Calculated properties

the reaction O2* → 2 O* on Ru(10-15) precovered with 2.2 tmm per nm², 1.35 nm² cell, tmm: trimethylenemethane by optB88-vdW//rev-vdW-DF2 (remark: the same calculation in rev-vdW-DF2 missed its lab check on clean surfaces' barriers; counts from the reactant's rearranged layer; the search may have missed a lower arrangement of the layer; no saddle was found on the path; the clean surface's value is doubtful) → ΔE_max of the proposed path (covered − clean surface, gas-phase reference) -0.20 eV
the reaction O2* → 2 O* on Ir(211) precovered with 1.6 acac per nm², 1.82 nm² cell, acac: acetylacetonate by RPBE//rev-vdW-DF2 (remark: the layer has a lower arrangement that the search missed; the search may have missed a lower arrangement of the layer; no saddle was found on the path; the clean surface's cell may differ in width) → ΔE_max of the proposed path (covered − clean surface, gas-phase reference) -0.07 eV
elementary step Nb(CH3)3Cl2* → Nb(CH3)3Cl* + Cl* on NbSi2(10-12) (Si termination) with CH3 pre-adsorbed at 6.5 per nm², slab area 1.53 × 10⁻¹⁴ cm² per cell by RPBE//rev-vdW-DF2 (remark: the barrier may be far too high, as the path may not begin at the reactant's lowest pose; the surface itself rearranges; the layer rearranges into a higher form than its reference, and a lower one may exist; may include a further rebuilding of the surface; no saddle was found on the path; it binds differently on the clean surface) → ΔE_max of the proposed path (covered − clean surface, gas-phase reference) 3.60 eV
reaction RuCl2(CO)3* + Al* -> RuCl(CO)3* + AlCl* on aluminum-terminated RuAl(100) precovered with 14.9 Al/nm², slab area 1.61 × 10⁻¹⁴ cm² per cell by RPBE//rev-vdW-DF2 (remark: the surface itself rearranges; the layer is metastable; no saddle was found on the path; the clean surface's cell may differ in width) → ΔE_max of the proposed path (covered − clean surface, gas-phase reference) 0.97 eV
SiH3N(CH3)2(ads) → SiH2N(CH3)2(ads) + H(ads) on CoSi2(111) (Si termination, Co precoverage 5.4 nm⁻²), slab area 1.12 × 10⁻¹⁴ cm² per cell by r2SCAN+rVV10//rev-vdW-DF2 (remark: the same calculation in rev-vdW-DF2 missed its lab check on clean surfaces' barriers; may include the slab's own magnetism; the clean surface was searched harder than the layer; no saddle was found on the path; it binds differently on the clean surface; the clean surface's value is doubtful; the top lies below the separated reactants or products) → ΔE_max of the proposed path (covered − clean surface, gas-phase reference) -2.27 eV
the reaction Ni(PF3)4* → Ni(PF3)3* + PF3* on Ni/Si-terminated NiSi(111) precovered with 2.6 N(CH3)2 per nm², 1.54 nm² cell by RPBE//rev-vdW-DF2 (remark: the clean surface was searched harder than the layer; no saddle was found on the path) → ΔE_max of the proposed path (covered − clean surface, gas-phase reference) 0.13 eV